Q: What does WC give for AlPt2Sc [P63/mmc, hexagonal]?
A: The density of states within about 0.2 eV of the Fermi energy is 0.609 states/eV per atom.

Q: What does HSE06 give for PtRhTa [P63/mmc, hexagonal] (in the unit cell of TaRhCo)?
A: The density of states within about 0.2 eV of the Fermi energy is 0.338 states/eV per atom.

Task: estimate the PBEsol+SOC result for SbRh3 [Pm-3m, cubic] (-2.4% (001) biaxial strain).
Answer: density of states within about 0.2 eV of the Fermi energy 0.582 states/eV per atom, mean carrier speed at the Fermi energy 3.348 10⁵ m/s, E(ε) − E(0) 19.28 meV per atom and half-trace of the in-plane stress tensor (compression negative) -8.924 GPa

Q: What does PBEsol give for TaNi5 [P-62m] (-1.5% uniaxial strain along [0001])?
A: The density of states within about 0.2 eV of the Fermi energy is 0.749 states/eV per atom, the E(ε) − E(0) is 2.523 meV per atom and the σ_uniaxial (tensile > 0) is -4.780 GPa.

Q: What does HSE06 give for CuIrMg4 [I422, tetragonal]?
A: The density of states within about 0.2 eV of the Fermi energy is 0.144 states/eV per atom.

Task: estimate the MS0 result for PbSn2Si [C2, monoclinic].
Answer: density of states within about 0.2 eV of the Fermi energy 0.053 states/eV per atom

Q: What does OFR2 give for AlB2 [P6/mmm, hexagonal] (uniaxial [0001] strain of -0.5%)?
A: The density of states within about 0.2 eV of the Fermi energy is 0.122 states/eV per atom, the E(ε) − E(0) is 0.324 meV per atom and the σ_uniaxial (tensile > 0) is -2.262 GPa.

Task: estimate the revTPSS result for Tl2PBi [I-42d, tetragonal].
Answer: density of states within about 0.2 eV of the Fermi energy 0.134 states/eV per atom